Computed values

substitutional Sn at the Si site near the interface between SiO$_2$ and the polar faces of 4H-SiC (1.2 Å into the amorphous SiO2 from interface 2, the C face, (000-1), of 4H-SiC against SiO2, at a site bonded to 1 C + 3 O) was studied in HISS (remark: one site in one model; shallow levels aren't counted; includes a wider rearrangement of the stack; its depth differs with its charge), where its stable charge state at the VBM of 4H-SiC equals 0.00 e and its most stable charge state when E$_F$ lies at the CBM of 4H-SiC equals -2 e.